Calculated properties

[PBE0-D3(BJ)//ωB97X-D3(BJ)] F⁻ + Cu(OH)⁺ ion-pair channel of gas-phase CuF(OH) under electron impact (remark: not checked against measurements): thermochemical threshold energy at 0 K = 9.86 eV
[r2SCAN-D4//ωB97X-D3(BJ)] EI fragmentation of gaseous W(C₆H₆) to W⁺ (W(C₆H₆) + e⁻ → W⁺ + C₆H₆ + 2e⁻) (remark: not checked against measurements; a ground state's spin is unsure): thermochemical threshold energy at 0 K = 9.70 eV